Calculated properties

R3m InGaZnO4 with 11.1% of the Zn atoms replaced by Sb (1.4×10²¹ cm⁻³), Ga/Zn layer-ordered crystal, periodic neutral dopants on Cs sites, pristine r2SCAN cell, no SOC
functional: LAK on r²SCAN geometries
remark: not checked against measurements; another form is close in energy, and other methods may prefer it
calculated band centre of the Sb s gap band above the VBM: 1.43 eV
calculated lowest energy of the Sb-derived s level in the gap, relative to the valence band maximum: 1.06 eV
calculated E_top − E_VBM of the Sb s in-gap band: 1.51 eV
fractional occupation of the Sb s level in the band gap: 100 %
projected weight on Sb of the Sb s-orbital gap state: 30 %